crystal & space group & case & functional & calculated band gap [eV] \\
\hline
tetragonal PbTiO3 & P4mm & +1.2% uniaxial strain along [100] & DFT-PBEsol & 1.67 \\
Rb$_2$S$_3$ & Cmc2$_1$, #36 & +0.5% biaxial strain in the (100) plane & HSE06@PBE & 2.32 \\